We ran r2SCAN on r2SCAN+rVV10 geometries on a C atom (in C6H19GaHfN3O2; bonded to 3 H and N; one of 6 alike) of the adsorbed product of the step Ga-O-H* + Hf(NMe2)4 → Ga-O-Hf(NMe2)3* + HNMe2 (earlier: GaMe3 binds at O-H and loses Me as CH4, then H2O replaces the grafted group's Me with OH, releasing CH4 (twice)) on OH-terminated α-cristobalite SiO<sub>2</sub>(101) bearing 4.9 single Si–OH groups per square nanometer (coverage 0.61 × 10¹⁴ cm⁻²) (remark: the product may have lower forms) and found that its Bader charge of C (ground state) is 0.39 e, its Bader charge of C (with the core hole, counting its charge) is -0.74 e, its adsorbate's gain of Bader electrons with the core hole (which overstates the charge transfer) is 0.07 and its range of the initial-state C 1s shifts over the like atoms (highest less lowest) is 0.42 eV. When a C atom (bonded to 2 H, O and C) of intact adsorbed EtOH on amorphous Al<sub>2</sub>O<sub>3</sub> bearing 7.2 fluorine atoms per square nanometer (coverage 0.90 × 10¹⁴ cm⁻²) is calculated with r2SCAN on r2SCAN+rVV10 geometries (remark: one small patch, and a learned potential made the glass; the surface is metastable, as it has a lower form), the Bader charge of C (ground state) is 0.39 e, the Bader charge of C (with the core hole, counting its charge) is -0.60 e and the adsorbate's gain of Bader electrons with the core hole (which overstates the charge transfer) is 0.09. When a C atom (in C7H9Ru; bonded to 3 H and C) of the adsorbed product of the step O-H* + Ru(EtCp)2 → O-Ru(EtCp)* + EtCpH on monoclinic HfO<sub>2</sub>(-111) hydroxylated to 2.3 bridged and 2.3 terminal OH groups/nm² (coverage 0.76 × 10¹⁴ cm⁻²) is calculated with r2SCAN on r2SCAN+rVV10 geometries (remark: the product may have lower forms), the Bader charge of C (ground state) is -0.03 e, the Bader charge of C (with the core hole, counting its charge) is -1.11 e and the adsorbate's gain of Bader electrons with the core hole (which overstates the charge transfer) is 0.13. When a C atom (bonded to 3 F and C; C-F 1.35 Å, C-C 1.52 Å) of intact adsorbed hexafluoroacetylacetone (enol) on clean Ru(0001) (coverage 0.99 × 10¹⁴ cm⁻²) is calculated with r2SCAN on r2SCAN+rVV10 geometries, the Bader charge of C (ground state) is 1.80 e, the Bader charge of C (with the core hole, counting its charge) is 0.82 e and the adsorbate's gain of Bader electrons with the core hole (which overstates the charge transfer) is 0.66.